DFT results

Ta₃GdO₉ (102̄) [P2₁/m] by the study of adsorption in HSE06+D4 (starting from r²SCAN+U's structures) -> H₂O adsorption energy (HSE06+D4) -0.97 eV, NH₃ adsorption energy (HSE06+D4) -1.11 eV, ΔE_ad(H₂O) − ΔE_ad(NH₃) from D4-corrected HSE06 0.15 eV